compound, symmetry, functional, result, lab value
rhombohedral Li5 Pt3, R-3m, r2SCAN, mass per unit volume 9.71 g/cm3; decomposition energy (negative if stable) 48 meV/atom; cohesive energy of the solid 3.65 eV/atom; N(EF) 0.23 per eV per atom, -
orthorhombic B1 C7 La1, Ama2, PBE, mass per unit volume 3.69 g/cm3; decomposition energy (negative if stable) 47 meV/atom; cohesive energy of the solid 7.38 eV/atom; N(EF) 0.24 per eV per atom, -
trigonal Cd3 Cl3 P1, P-3m1, PBE, mass per unit volume 4.15 g/cm3; decomposition energy (negative if stable) -1 meV/atom; cohesive energy of the solid 2.22 eV/atom, "Cd3 Cl3 P1 (trigonal, P-3): density = 4.4 g/cm³ (powder, measured density)"
Ca3Mn4O8, R-3m, r2SCAN, mass per unit volume 4.20 g/cm3; decomposition energy (negative if stable) 80 meV/atom; cohesive energy of the solid 5.24 eV/atom, -
rock-salt LaP, -, r2SCAN, mass per unit volume 5.04 g/cm3; cohesive energy of the solid 5.48 eV/atom, "density = 5.157 g/cm³ (X-ray), cohesive energy = 1050 kJ/mol (heats of formation)"
CsPbI2Br perovskite, P4/mmm, r2SCAN+rVV10, mass per unit volume 4.83 g/cm3; decomposition energy (negative if stable) 54 meV/atom; cohesive energy of the solid 2.89 eV/atom, -
tetragonal La1 O4 Rb1 Ti1, P4/nmm, r2SCAN+rVV10, mass per unit volume 5.46 g/cm3; decomposition energy (negative if stable) -13 meV/atom; cohesive energy of the solid 6.35 eV/atom, -
GdFeO3, Pnma, r2SCAN, mass per unit volume 7.56 g/cm3; cohesive energy of the solid 6.20 eV/atom, density = 7.52 g/cm³ (orthorhombic perovskite)
cubic C1 Ru3 U1, Pm-3m, r2SCAN+rVV10, mass per unit volume 12.97 g/cm3; cohesive energy of the solid 6.92 eV/atom; N(EF) 0.915 per eV per atom, -
triclinic P4 S14, P1, r2SCAN+D4, mass per unit volume 1.90 g/cm3; decomposition energy (negative if stable) 122 meV/atom, -
monoclinic Cu3 K1 S2, C2/m, r2SCAN, mass per unit volume 4.58 g/cm3; decomposition energy (negative if stable) 23 meV/atom; cohesive energy of the solid 3.65 eV/atom, "density = 4.46 g/cm³ (CsAg3S2 type, X-ray density, X-ray diffraction)"
Cs2ReI6, Fm-3m, r2SCAN, mass per unit volume 5.12 g/cm3; decomposition energy (negative if stable) -51 meV/atom; cohesive energy of the solid 2.73 eV/atom, -